Computed values

zinc-blende BAs, O(i) by DFT (r2SCAN) -> closest oxygen–boron distance, charge state 0 1.37 Å
zinc-blende BP [F-43m, #216], O(P) by hybrid DFT (HSE06) -> closest oxygen–boron distance, charge state +1 1.67 Å, displacement of O from the lattice site in charge state +1 0.33 Å, closest oxygen–boron distance, charge state 0 1.66 Å, displacement of O from the lattice site in charge state 0 0.40 Å, closest oxygen–boron distance, charge state -1 1.49 Å, displacement of O from the lattice site in charge state -1 0.52 Å
c-BN, O(N) by DD-RSH-CAM -> closest oxygen–boron distance, charge state -1 1.52 Å, displacement of O from the lattice site in charge state -1 0.18 Å